DFT results

- Ca8PtIn2 (C2/m), (001) surface, 20.2 Å film: AM05 (remark: doubtful: it includes the strain energy of another functional's geometry) surface energy 0.88 J/m2
- orthorhombic LaTiO3 (Pnma), (100) surface, 11.2 Å film: MACE-MPA-0 (machine-learned potential) surface energy 0.98 J/m2
- HfPtNiIn (#216), (110) face, 11.3 Å film: HSE06 (remark: doubtful: it includes the strain energy of another functional's geometry) surface energy 1.50 J/m2
- SrLaPt2As2 (#164), (11-20) face, 8.6 Å film: PBEsol surface energy 1.19 J/m2
- RuNiCu2 (#160), (11-20) face, 5.1 Å film: r2SCAN (remark: doubtful: the cells may be in different spin or electronic states, so their differences needn't come from the stated change) surface energy 2.30 J/m2
- ErCo2Si2 (#139), (100) face, 3.8 Å film: r2SCAN (remark: doubtful: it includes the strain energy of another functional's geometry) surface energy 1.86 J/m2
- SrCaNb2O6 (I-42m), (100) surface, 5.6 Å film: r²SCAN+rVV10 surface energy 1.52 J/m2
- Hf2TaRu (#123), (110) face, 11.3 Å film: HSE06 (remark: doubtful: it includes the strain energy of another functional's geometry) surface energy 2.17 J/m2